Simulation summary

wurtzite GaN (space group P6_3mc), complex formed by substitutional arsenic on the nitrogen site and substitutional manganese on the gallium site (AsN–MnGa), charge +2, spin 1, about C3v symmetry, nucleus: Ga with 4 N at 1.91 to 2.01 Å, 2.91 Å from the atom with the most spin, mean of 3 alike / r2SCAN on HSE06 geometries / nuclear quadrupole coupling constant (NQCC) of gallium-69 26.5 MHz / ∫(ρ↑ − ρ↓) dV over the atom's Voronoi cell 0.009 electrons